Computed values

Task: estimate the AM05 result for Al2In6Sb5As3 (C2).
Answer: ΔH_mix relative to In3AlSb4 (Pmm2) and In3AlAs4 (Pmm2) 13.70 meV per atom

Q: What does DFT-PBE give for In6Al2SbAs7 (Amm2)?
A: The ΔH_mix relative to In3AlSb4 (Pmm2) and In3AlAs4 (Pmm2) is 8.524 meV per atom.